First-principles data

According to LAK on r2SCAN geometries, an O atom (bonded to 1 Ga and 3 Zn; 2.47 Å from the defect) at an O vacancy holding one H (charge -1; as H on metal; the missing O was bonded to 1 Ga and 2 Zn; nearest metals Zn at 1.6 Å, Ga at 1.6 Å, Zn at 2.6 Å, Zn at 2.7 Å and Zn at 3.4 Å) in amorphous In-Ga-Zn-O (In:Ga:Zn = 2:1:1) (remark: such values missed their lab check; a learned potential made the glass; it may ionize in a larger cell; metals trap two of the electrons, and in HSE06 such forms are almost never as stable as charge +1) has a ¹⁷O quadrupolar coupling constant C_Q of 3.77 MHz.
At the RPBE on rescaled r2SCAN geometries level, a B interstitial in VC (vanadium carbide) [Fm-3m] (under 1 bar each of B2H6 and H2, if no compound forms) (remark: not checked against measurements; run without spin, though r2SCAN would give the crystal moments) shows a common logarithm of the equilibrium B-to-host atom ratio in solid solution at 100 °C of -15.7, a common logarithm of the equilibrium B-to-host atom ratio in solid solution at 400 °C of -6.5 and a common logarithm of the equilibrium B-to-host atom ratio in solid solution at 800 °C of -2.1.
According to r2SCAN ΔSCF on r2SCAN+rVV10 geometries, a surface Ta atom (bonded to 5 N, and to F of the adsorbate; 0.5 Å below the adsorbate-free surface's top heavy atom) beside reacted CF3 (split into CF2 (on Ta) and F (on Ta)) on clean, distorted cubic TaN(100) surface (coverage 0.65 per nm²) (remark: its lab check passed, but had no case like this; the thin slab distorts; the surface is metastable, as it has a lower form; the slab is probably too thin, so it may be 0.4 eV off; other products may be lower) has a ΔBE(Ta 4f7/2) vs. the substrate peak of 0.32 eV, a Ta 4f7/2 XPS shift due to initial-state effects, measured from the substrate's own peak of 0.19 eV and a final-state (screening) contribution to the Ta 4f7/2 binding energy shift from the substrate line of 0.13 eV.
According to RPBE on rescaled r2SCAN geometries, the Al-Sc compound Al2Sc [Fd-3m] (remark: not checked against measurements) has an area-normalised bulk conductance in the ballistic limit ([1-10] direction, 300 K) of 0.533 ×10¹⁵ S/m².
According to BEEF-vdW on rev-vdW-DF2 geometries, an ordered monolayer of the thiol C12H23F3S (R-SH → RS* + ½ H2, R = 12,12,12-trifluorododecyl) on pristine NiAl(110) (remark: not checked against measurements; a small difference, which magnifies errors) has a reaction energy ΔEr per molecule inserted into the monolayer (from 2.89 to 3.46 molecules/nm², negative if downhill) of -2.4 eV and a reaction energy ΔEr per molecule inserted into the monolayer (from 3.46 to 4.33 molecules/nm², negative if downhill) of -1.2 eV.
At the rev-vdW-DF2 level, solid Mn(C11H21Si2)2 (C11H21Si2 has SMILES C[Si](C)(C)c1cc[c-]([Si](C)(C)C)c1) (molecular crystal, space group P21/c, 4 formula units per primitive cell) (remark: this method missed its lab check on differences between like compounds; this functional's sublimation energies depend on the pseudopotentials) shows a static-lattice sublimation energy of 145.9 kJ mol⁻¹, a ΔH_sub(298 K) estimated as ΔE_static − 2RT of 141.0 kJ mol⁻¹, a cohesive energy of the crystal relative to unrelaxed molecules of 154.8 kJ mol⁻¹ and a molecular relaxation energy (gas-phase minimum minus isolated molecule at its crystal geometry) of -8.9 kJ mol⁻¹.
At the r2SCAN+rVV10 level, initially bare rutile GeO2(110), after adsorbing 8.4 HF per nm² (1.07 nm² cell) (remark: sensitive to the slab's thickness) shows a Bader charge state (average net charge) of newly added F attached to 1 Ge of -0.74 e and a ⟨d(F–Ge)⟩ for added F bonded to 1 Ge of 1.796 Å.
At the LAK on r2SCAN geometries level, an O atom (bonded to 3 Ga; 2.69 Å from the defect) at an O vacancy (charge 0; the missing O was bonded to 2 Ga and 1 Zn; nearest metals Ga at 1.2 Å, Ga at 1.6 Å, Zn at 2.5 Å, Ga at 3.1 Å and Ga at 3.3 Å) in amorphous Ga-Zn oxide (Ga:Zn = 5:1) (remark: such values missed their lab check; a learned potential made the glass) shows a ¹⁷O quadrupolar coupling constant C_Q of 5.72 MHz.
At the HSE06 level, substitutional Ir on the Ga site in zinc-blende GaAs [F-43m] (charge 0, spin 1, about Cs symmetry, nucleus: As with 1 Ir at 2.40 Å and 3 Ga at 2.45 to 2.49 Å, 2.4 Å from the atom with the most spin, mean of 2 alike) (remark: the ground state is unsure; the isotropic part lacks core polarization; in a test radical the isotropic part was over 25% off the all-electron value) shows a ⁷⁵As isotropic hfcc of 61.2 MHz and an axial component T of the As-75 hyperfine tensor (A∥ = a_iso + 2T) of 15.6 MHz.
According to rev-vdW-DF2, the band of the in-plane vibration of H bonded to three Mo (mixed with the bend of CH bonded to two C and Mo; the higher in wavenumber of 2 such; one mode per cell) at the reacting site after the step C5H5* → C5H4* + H* (earlier: Cp is adsorbed alone) on pristine Mo(110) slab (1.1 nm² cell) (remark: not checked against measurements; the product may have lower forms) has a surface-normal component of the infrared intensity per cell of 0.5 km/mol.
At the transition-state theory on r2SCAN+rVV10 level, one H2O molecule in MgSiO3 (amorphous) (at one cell's bottleneck, in a ring of 1 Mg, 4 Si and 5 O atoms, centred 1.8 Å from the nearest atom of the undisturbed glass, closest contact H to O 1.57 Å) (remark: not checked against measurements; a learned potential made the glass; bonds of the glass change; may hold only below about 10^-10 Pa; for the intact gas, which may also react with the glass; a lower path may be missing; uncertain by an order of magnitude or more; a real film may be far more permeable) shows a base-10 logarithm of the gas permeability of that cell in mol/(m·s·Pa) at 25 °C in the dilute limit of -42.9.
According to HSE06 on r2SCAN geometries, an O atom (bonded to 3 In and 1 Zn; 3.31 Å from the defect) at interstitial H (charge -1; as H on metal; nearest metals In at 1.9 Å, In at 2.2 Å, In at 2.7 Å, In at 2.8 Å and Ga at 2.9 Å) in amorphous In-Ga-Zn-O (In:Ga:Zn = 3:2:1) (remark: such values missed their lab check; a learned potential made the glass; usually not the lowest form at this charge) has a ¹⁷O quadrupolar coupling constant C_Q of -1.98 MHz.